Simulation summary

SevenNet-l3i5 (machine-learned potential) gives HfNbVTiSi8 [Cm] (1 + 1 superlattice) a formation enthalpy of -0.51 eV atom⁻¹.

DFT (r2SCAN) predicts that W₆ReMo [P2/m, monoclinic] ((2+2) SL) has a formation enthalpy of 0.02 eV atom⁻¹.

DFT-PBE predicts that Nb₂PSbS₂ [Cm, monoclinic] has a formation enthalpy of -0.67 eV atom⁻¹.

DFT-PBE predicts that ordered PtNiGe₀.₅Si₁.₅ [Pm, monoclinic] (remark: doubtful: it includes the strain energy of another functional's geometry) has a formation enthalpy of -0.52 eV atom⁻¹.

MACE-MPA-0 (machine-learned potential) gives ordered MgCu₂Sn₀.₅Si₀.₅ [P3̄m1, trigonal] ((2+2) SL) a formation enthalpy of -0.06 eV atom⁻¹.

PBE+D3(BJ) predicts that ZrSnS4 [P2/m] has a formation enthalpy of -1.03 eV atom⁻¹.

DFT (r2SCAN) predicts that Th₂Sn₃Bi₃ [R3̄m, rhombohedral] ((2+2) SL) has a formation enthalpy of -0.39 eV atom⁻¹.

DFT (LDA) predicts that CaSnF₂I₂ [P4mm, tetragonal] (remark: doubtful: it includes the strain energy of another functional's geometry) has a formation enthalpy of -2.36 eV atom⁻¹.

PET-MAD-S 1.6 (machine-learned potential) predicts that ordered Hf₀.₅Ti₀.₅PdCdZn [Pmm2, orthorhombic] ((1+1) SL) (remark: doubtful) has a formation enthalpy of -0.25 eV atom⁻¹.

DFT (r2SCAN) gives a sheet of CdCl2 (remark: doubtful: it includes the strain energy of another functional's geometry) a formation enthalpy of -1.36 eV atom⁻¹.

DFT-PBEsol predicts that NbWAl₁₀ [P312, trigonal] ((1+1) SL) has a formation enthalpy of -0.19 eV atom⁻¹.

DFT-PBE predicts that ordered HfMo₀.₅W₀.₅N₂ [P6̄m2, hexagonal] ((1+1) SL) has a formation enthalpy of -0.81 eV atom⁻¹.